Simulation summary

| crystal | space group | system | functional | remark | result |
|---|---|---|---|---|---|
| amorphous In-Ga-Zn oxide (In:Ga:Zn = 1:3:2) | - | O vacancy holding one H (charge 0; as H on metal; the missing O was bonded to 1 In, 1 Ga and 2 Zn; nearest metals Ga at 1.6 Å, Zn at 1.9 Å, In at 2.6 Å, Zn at 2.6 Å and Zn at 3.6 Å) | HSE06 on r2SCAN geometries | not checked against measurements; a learned potential made the glass; it may ionize in a larger cell; this form is never the stable one in HSE06 | standard deviation σ of the entire In, Ga and H hyperfine pattern in ESR 219.7 mT; rms EPR linewidth ΔB_rms (whole pattern, In, Ga and H hyperfine structure, top-contributing nucleus left out) 4.9 mT; unpaired-spin participation ratio relative to the cell size (about 170 atoms) 0.039 |
| (10-13)[1-210] STGB in hcp Hf | - | - | GGA-PBEsol | the same calculation in r2SCAN missed its lab check | interfacial energy of the grain boundary 0.384 J m⁻² |
| BaMg2Si2 | I4/mmm, No. 139 | crystal structure from r2SCAN | r2SCAN with spin–orbit coupling | - | (ρ₀λ)_a, constant mean free path 59.7 ×10⁻¹⁶ Ω m²; product of bulk resistivity and electron mean free path for current along c, with constant mean free path 78.3 ×10⁻¹⁶ Ω m²; resistivity times electron mean free path (same λ for all states, from the directional mean of the conductivity) 64.8 ×10⁻¹⁶ Ω m² |
| isolated neutral Sn–Lu atom pair | - | lowest electronic state found, classical scattering, repulsive part of the potential, Sn projectile on a stationary Lu target, lab-frame energy | scalar-relativistic r2SCAN | not checked against measurements | nuclear stopping cross section at 168 eV 444 eV Å²; nuclear stopping cross section at 504 eV 851 eV Å²; nuclear stopping cross section at 1678 eV 1620 eV Å²; nuclear stopping cross section at 5035 eV 2750 eV Å² |